Calculated properties

ReNi (P4/mmm); r2SCAN; density ρ: 16.20 g cm⁻³; decomposition energy (negative if stable): 177 meV per atom; cohesive energy Ec: 5.91 eV atom⁻¹; DOS(EF): 1.18 per eV per atom
Cs₂S₃ (Cmc2₁); r2SCAN; density ρ: 3.42 g cm⁻³; decomposition energy (negative if stable): -32 meV per atom; cohesive energy Ec: 3.03 eV atom⁻¹; vs experiment: density = 3.47 g/cm³
SrCo2GeN (Cmcm); r2SCAN; density ρ: 6.61 g cm⁻³; decomposition energy (negative if stable): 38 meV per atom; cohesive energy Ec: 4.39 eV atom⁻¹; DOS(EF): 0.37 per eV per atom
CaAuAs (P6₃/mmc); r2SCAN+rVV10; density ρ: 7.86 g cm⁻³; decomposition energy (negative if stable): -115 meV per atom; cohesive energy Ec: 4.01 eV atom⁻¹; DOS(EF): 0.03 per eV per atom
Sc7V9O24 (P1); r2SCAN+U; density ρ: 4.35 g cm⁻³; decomposition energy (negative if stable): 13 meV per atom
rutile SnO2 (P42/mnm); r2SCAN; density ρ: 6.89 g cm⁻³; decomposition energy (negative if stable): -510 meV per atom; cohesive energy Ec: 4.81 eV atom⁻¹; vs experiment: density = 7 g/cm³ (cassiterite, synthetic), cohesive energy = 1381.1 kJ/mol (enthalpy of atomisation at 298.15 K)
Mn₆FeCo (P4/mmm); r2SCAN; density ρ: 7.24 g cm⁻³; decomposition energy (negative if stable): 59 meV per atom; cohesive energy Ec: 3.62 eV atom⁻¹; DOS(EF): 0.35 per eV per atom
Th₂Si₃ (Imm2); r2SCAN; density ρ: 7.76 g cm⁻³; decomposition energy (negative if stable): 59 meV per atom; cohesive energy Ec: 5.80 eV atom⁻¹; DOS(EF): 0.65 per eV per atom
CuTaNbS₄ (P3m1); r2SCAN; density ρ: 6.08 g cm⁻³; decomposition energy (negative if stable): 34 meV per atom; DOS(EF): 0.32 per eV per atom
Li₃Pd₂H₄ (C2/m); r2SCAN; density ρ: 4.71 g cm⁻³; decomposition energy (negative if stable): 40 meV per atom; cohesive energy Ec: 2.87 eV atom⁻¹; DOS(EF): 0.10 per eV per atom
LaTe₃ (Cmcm); optB86b-vdW; density ρ: 6.76 g cm⁻³; decomposition energy (negative if stable): -11 meV per atom; DOS(EF): 0.24 per eV per atom; vs experiment: density = 6.88 g/cm³ (orthorhombic (pseudotetragonal))
HfMoSb₄ (Cm); HSEsol; density ρ: 9.54 g cm⁻³; decomposition energy (negative if stable): -3 meV per atom